DFT results

* Ga7AlAs8 (F-43m), Na_{Al}, an ordered alloy: r2SCAN distance from the Na atom to its nearest neighbour, As (charge 0) 2.64 Å, displacement of the Na atom from the lattice site (charge 0) 0.47 Å, distance from the Na atom to its nearest neighbour, As (charge -1) 2.62 Å, displacement of the Na atom from the lattice site (charge -1) 0.48 Å